Task: estimate the PBE result for PtNi3 (space group C2/m) (uniaxially strained by +1% along [001]).
Answer: electronic density of states near the Fermi level (within about 0.2 eV) 1.577 states/eV per atom, DOS spin polarization near EF -72.97 %, highest spin moment of any atom 0.740 μ_B, E(ε) − E(0) 0.912 meV atom⁻¹ and axial stress under uniaxial loading (tensile positive) 2.360 GPa

Task: estimate the LDA (VWN) result for C15 TiCo2 (space group Fd-3m).
Answer: electronic density of states near the Fermi level (within about 0.2 eV) 1.334 states/eV per atom

Q: What does r²SCAN+SOC give for BaZrTe3 (space group P63/mmc)?
A: The electronic density of states near the Fermi level (within about 0.2 eV) is 0.315 states/eV per atom.

Q: What does PBEsol give for CoAg (space group P-6m2)?
A: The electronic density of states near the Fermi level (within about 0.2 eV) is 1.141 states/eV per atom, the average electron speed at the Fermi level is 3.001 10⁵ m/s, the DOS spin polarization near EF is -73.34 % and the highest spin moment of any atom is 1.801 μ_B.